Simulation summary

single missing O atom in a stack of amorphous HfO₂ between two Ru(0001) electrodes, in a-HfO₂, 3.3 Å from the outermost atomic plane of the electrode at interface 2, coordinated by 3 Hf, 10.5×10¹³ cm⁻²
functional: DFT-r2SCAN
remark: one site in one model
number of Bader electrons that the electrode gains from the defect: 0.92
shortest distance across the vacancy, Hf-Hf: 3.60 Å

clean Si(001)-2×1, reaction SiH3Cl(g) → SiH2Cl* + H* (dissociative adsorption) at the two atoms of one dimer (bare Si and bare Si), 2.36 nm² cell
functional: transition-state theory on HSE06-D3(BJ)//r²SCAN+rVV10
remark: r2SCAN+rVV10 missed its lab check on barriers
log10 of the rate constant of crossing the barrier in s⁻¹ (from the adsorbed state, 800 °C): 11.5
log10 of the rate constant of crossing the barrier in s⁻¹ (from the adsorbed state, 1000 °C): 11.6

vapor-phase elimination of atomic I from OsI₃ to give OsI₂
functional: ωB97M-V//ωB97X-D3(BJ)
remark: not checked against measurements
bond dissociation energy at 0 K: 1.79 eV

bare TiN(100), tricarbonyl(trimethylenemethane)ruthenium adsorbed on a full inhibitor layer of thiophene (bound by thiophene → C4H3S* + ½ H2; 3.9 per nm²), 1.78 nm² cell
functional: transition-state theory on r²SCAN+rVV10
remark: not checked against measurements; with estimated vibrations
Arrhenius activation energy of molecular desorption (250 °C): 0.82 eV
log10 of the prefactor of molecular desorption in s⁻¹ (250 °C): 19.3
log10 of the rate constant of molecular desorption in s⁻¹ (150 °C): 9.5
log10 of the rate constant of molecular desorption in s⁻¹ (250 °C): 11.4
log10 of the rate constant of molecular desorption in s⁻¹ (350 °C): 12.7

gas-phase reaction BMe2(OiPr) → BMe2 + OiPr
functional: a collision-limit estimate on r²SCAN-D4//PBE0-D3(BJ)
remark: not checked against measurements
log10 of an upper bound on the high-pressure rate constant in s⁻¹ (200 °C): -39.6
log10 of an upper bound on the high-pressure rate constant in s⁻¹ (300 °C): -29.2
log10 of an upper bound on the high-pressure rate constant in s⁻¹ (400 °C): -21.9

gas-phase formation of the bare As⁺ ion via e⁻ + As(SH) → As⁺ + SH + 2e⁻
functional: CCSD(T)//ωB97X-D3(BJ)
remark: not checked against measurements; an atom's spin-orbit lowering may be too small
thermochemical threshold energy at 0 K: 12.14 eV

elementary step CHNH₂* + * → NH₂* + CH* on Si-terminated CoSi₂(111)
functional: rev-vdW-DF2
remark: not checked against measurements
reaction energy (each species adsorbed separately): -0.18 eV

tetragonal (P42/nmc) Hf₀.₅Zr₀.₅O₂ co-doped with 12.5 at.% Sc and 12.5 at.% Nb (cation basis), zero stress, one Hf₁₂Zr₁₂Sc₄Nb₄O₆₄ special quasirandom structure (SQS)
functional: r²SCAN+rVV10
mean Born effective charge of Sc: 4.07 e
mean Born effective charge of Hf: 5.35 e
mean Born effective charge of Zr: 5.44 e
mean Born effective charge of Nb: 6.10 e
mean Born effective charge of O: -2.66 e

bare Ta(110), ordered monolayer of the carboxylic acid C5H10O2 (R-COOH → RCOO* + ½ H2, R = butyl), 5.21 molecules per nm², 2 per cell
functional: optB88-vdW on rev-vdW-DF2 geometries
remark: not checked against measurements; noisy by about 0.05 eV
work function of the uncoated surface: 4.99 eV

gas-phase dissociative electron attachment e⁻ + ZrF4(PMe3) → ZrF3(PMe3)⁻ + F
functional: r²SCAN-D4//ωB97X-D3(BJ)
remark: not checked against measurements; a ground state's spin is unsure
thermochemical threshold energy at 0 K: 6.46 eV

atomic Al adlayer on Mo(110), surface cell area 1.12 nm²
functional: r²SCAN+rVV10//rev-vdW-DF2
remark: not checked against measurements
mean formation energy per adsorbate (0.9 per nm², against Al(s)): -0.48 eV
mean formation energy per adsorbate (10.7 per nm², against Al(s)): -0.95 eV
mean formation energy per adsorbate (12.5 per nm², against Al(s)): -0.92 eV
mean formation energy per adsorbate (14.3 per nm², against Al(s)): -0.89 eV

methylated a-SiO₂ slab modeling SiOCH, bearing 2.8 Si-CH₃ groups and 1.4 OH groups per nm², reaction O-H* + MoO2Cl2 → O-MoO2Cl* + HCl at a full inhibitor layer of (dimethylamino)trimethylsilane (bound by SiMe3(NMe2) + H* → SiC3H9* + C2H7N; 0.7 per nm²), 1.45 nm² surface unit cell, gas-phase pressure of 10 Pa
functional: transition-state theory on optB88-vdW//r²SCAN+rVV10
remark: not checked against measurements; one patch of a glass that a learned potential made; the slab may have a lower form; with estimated vibrations
log10 of the net rate per site in s⁻¹, ignoring competing reactions (250 °C): -4.5
log10 of the net rate per site in s⁻¹, ignoring competing reactions (400 °C): -3.5
log10 of the net rate per site in s⁻¹, ignoring competing reactions (550 °C): -2.9

gas-phase reaction CH3 → CH2 + H
functional: ωB97M(2)//PBE0-D3(BJ)
reaction enthalpy at 298 K: 459.3 kJ/mol

antiparallel-stacked ZrSe₂ bilayer (interlayer sliding, AbC AcB → AbC BaC), in-plane lattice strained +2% along both axes, site letters run upward, cations lowercase and anions uppercase
functional: optB86b-vdW
remark: the same calculation in r2SCAN+rVV10 missed its lab check; sensitive to the choice of valence shells
width of a shear domain wall (Frenkel-Kontorova model): 4.28 nm

CH₂NC(CH₃)NC(ads) → CH₃CNCH₂(ads) + CN(ads) on δ-Ni₂Si(100) with Ni termination, axes b < a < c
functional: optB88-vdW//rev-vdW-DF2
remark: the same calculation in rev-vdW-DF2 missed its lab check
activation barrier from the adsorbed reactant: 0.65 eV

the reaction CF* → C* + F* on W(110)
functional: rev-vdW-DF2
remark: this method missed its lab check
activation barrier from the adsorbed reactant: 0.70 eV